First-principles data

Formula	Symmetry	System	Method	Remark	Result
ScRuCoIn	F-43m	-	rSCAN	-	density of electronic states g(E) within roughly 0.2 eV on either side of the Fermi level 0.935 states/eV per atom; mean Fermi velocity ⟨v_F⟩ 2.932 10⁵ m/s
tetragonal Pd1 Ru1 Ti4	P4/mmm	-	DFT-r2SCAN	doubtful: the average over energy may be far from the value at the Fermi level itself, and can even change the other way	density of electronic states g(E) within roughly 0.2 eV on either side of the Fermi level 0.650 states/eV per atom
tetragonal Ba1 Si3 Zn1	I-4m2	on the lattice of BaZnAl3	optB86b-vdW	-	density of electronic states g(E) within roughly 0.2 eV on either side of the Fermi level 0.391 states/eV per atom
rhombohedral Cu1 La1 Pd1 Zn1	R3m	-	DFT-HSE06	-	density of electronic states g(E) within roughly 0.2 eV on either side of the Fermi level 0.471 states/eV per atom; mean Fermi velocity ⟨v_F⟩ 6.001 10⁵ m/s; modulus of rigidity (Hill average) 28.26 GPa; modulus of elasticity (Hill average) 75.11 GPa; elastic stiffness constant C11 125.6 GPa; elastic stiffness constant C12 58.97 GPa
orthorhombic Hf3 Ir4 Ti1	Imm2	-1.5% biaxial strain in the (100) plane, other dimensions held	SCAN	-	density of electronic states g(E) within roughly 0.2 eV on either side of the Fermi level 0.589 states/eV per atom
orthorhombic Al3 Pt1 Rh1 Ru1	Amm2	+3% biaxial strain in the (001) plane	AM05	-	density of electronic states g(E) within roughly 0.2 eV on either side of the Fermi level 0.246 states/eV per atom
hexagonal Au1 Si1 Sr1	P6_3/mmc	-	DFT-PBEsol	-	density of electronic states g(E) within roughly 0.2 eV on either side of the Fermi level 0.686 states/eV per atom; modulus of rigidity (Hill average) 32.96 GPa; modulus of elasticity (Hill average) 85.31 GPa; elastic stiffness constant C11 141.1 GPa; elastic stiffness constant C12 72.37 GPa; elastic stiffness constant C13 37.38 GPa
hexagonal C1 Hf1 Ni1	P-62m	-	DFT-r2SCAN	doubtful: the average over energy may be far from the value at the Fermi level itself, and can even change the other way	density of electronic states g(E) within roughly 0.2 eV on either side of the Fermi level 0.243 states/eV per atom
Ti2N2S	P-3m1	on the lattice of Hf2N2S	DFT (LDA)	-	density of electronic states g(E) within roughly 0.2 eV on either side of the Fermi level 0.121 states/eV per atom
orthorhombic Pb2 Si3 Sn3	Amm2	at 3 GPa	DFT-PBEsol	-	density of electronic states g(E) within roughly 0.2 eV on either side of the Fermi level 0.140 states/eV per atom
Sn5Ge3	P1	-	DFT-r2SCAN	-	density of electronic states g(E) within roughly 0.2 eV on either side of the Fermi level 0.246 states/eV per atom
orthorhombic Ag3 Sb1	Pmmn	-	PBEsol+D3(BJ)	-	density of electronic states g(E) within roughly 0.2 eV on either side of the Fermi level 0.235 states/eV per atom